Computed values

crystal, method, minimum distance across the interface d_min [angstrom], potential step due to the interface dipole [eV]
W5Si3 (101)/Si2N2O (110) interface, r2SCAN+rVV10, 1.99, -0.70
VRh3 (111)/CuPN2 (100) interface, r2SCAN+rVV10, 1.84, 0.40